Within r2SCAN meta-GGA, an Er_Hf center in ordered Hf0.5Ti0.5SiO4 (Pm) (1 in 4) (remark: doubtful) is found to have a total spin magnetic moment of the cell of 3.132 Bohr magnetons and a largest single-site spin moment (m_max) of 3.010 Bohr magnetons.